{"formula": "tetragonal Sr₂Ag₂In", "sg": "P4/mbm", "case": "(101) slab, 9.4 Å slab", "xc": "HISS", "remark": "doubtful: it includes the strain energy of another functional's geometry", "surface energy per unit area [J/m²]": 0.58}